Calculated properties

CoAl6 [R-3m] was studied in DFT-PBEsol, where its volume per atom equals 14.9 A^3/atom.
LuYCl₂Br₄ [C2] was studied in rev-vdW-DF2, where its volume per atom equals 32.5 A^3/atom.
Within DFT-r2SCAN, Be₇HgS₆Se₂ [P3m1] is found to have a volume per atom of 16.4 A^3/atom.
Within mBEEF, Cu₃Ta [Fm3̄m] is found to have a volume per atom of 12.8 A^3/atom.
W₂Ni₂S₃Se₅ [P3m1] was studied in r2SCAN+rVV10, where its volume per atom equals 19.0 A^3/atom.
Pd₃Cu₅Ru [Imm2] was studied in DFT-PBEsol, where its volume per atom equals 12.8 A^3/atom.
Within DFT-r2SCAN, MgCa₃C₄N₈ [R3̄m] is found to have a volume per atom of 13.5 A^3/atom.
Within PET-OMat-S (machine-learned potential), SrPdSb [P63/mmc] is found to have a volume per atom of 27.9 A^3/atom.
Within r2SCAN+rVV10, WNbTa₂Se₈ [Pmm2] is found to have a volume per atom of 22.0 A^3/atom.
Within PET-MAD-S 1.6 (machine-learned potential), lithium aluminum selenide [Cm] is found to have a volume per atom of 23.2 A^3/atom.
Within GFN1-xTB (tight binding), TlCu₇ [Fm3̄m] is found to have a volume per atom of 15.7 A^3/atom.
Within DFT-r2SCAN, stannite Cu2HgSiTe4 [I-42m] (+2% uniaxial strain along [100]) is found to have a volume per atom of 28.2 A^3/atom.